First-principles data

At the DFT-PBEsol level, ordered Sr₀.₅Ca₀.₅Ga(010) surface [Amm2, #38] (film 4.1 angstroms in thickness) shows a WF of 2.31 eV.

At the DFT-PBEsol level, Co1 Mo1 P2 [P6₃/mmc, #194] shows an average DOS within approximately ±0.4 eV of the Fermi level of 0.399 states/eV per atom.

According to DFT-r2SCAN, Ni substituting for Ag (site 1 of 2) in 4H-Ag [P63/mmc] (1 in 36) (remark: doubtful: the k-mesh, or the interpolation on it, may be too coarse) has a unit-cell edge length a of 2.877 angstrom and a lattice parameter c of 9.538 angstrom.

According to DFT (LDA), Ag1 Mo5(110) surface [C2/m, #12] (film 7.7 angstroms in thickness) has an average DOS within approximately ±0.2 eV of the Fermi level of 0.877 states/eV per atom.

According to DFT (LDA), a neutral Mo-on-W antisite defect (Mo_W) (site 1 of 2) in Mo1 Nb1 Te8 W2 [P3m1, #156] (supercell size: 36 atoms) has an average DOS within approximately ±0.4 eV of the Fermi level of 0.291 states/eV per atom.

At the DFT-PBEsol level, the (11-20) surface of SrPtPdO6 [P312] (10.4 Å film) shows a WF of 6.31 eV.

At the vdW-DF3-opt1 level, a thin film exposing the (010) face of Co2 Ge3 (~10 Å thick, outermost Ge replaced by Al) shows a theoretical energy band gap of 0.00 eV.

According to r2SCAN+rVV10, a neutral La-site vacancy (V_La) in I2 La2 Pb1 [R-3m, #166] (35-atom supercell, elemental reference states) (remark: doubtful: it includes the strain energy of another functional's geometry) has a formation energy of 4.46 eV.

According to DFT (LDA), Ca1 Cu2 Si1(10-10) surface [P6₃/mmc, #194] (film 10.5 angstroms in thickness) has a theoretical energy band gap of 0.00 eV.

According to OFR2, A15 Nb₃Si has an average DOS within approximately ±0.4 eV of the Fermi level of 1.067 states/eV per atom.

According to CAM-B3LYP, N on the O site (N_O) (next to 2 Fe and 2 Ti) in ferrous dititanate [P-1, #2] (on 1 of 20 sublattice sites) has a theoretical gap between the highest occupied and lowest unoccupied levels of 3.863 eV, a total spin magnetic moment of the cell of 1 μ_B and a maximum local spin moment of 4.047 μ_B.

According to DFT-HSE06, a thin film exposing the (100) face of Au8 Pd2 Y1 (about 7 Å thick, orientation given in the ordered crystal's axes, with silver in place of the outermost gold) (remark: doubtful) has a WF of 4.52 eV.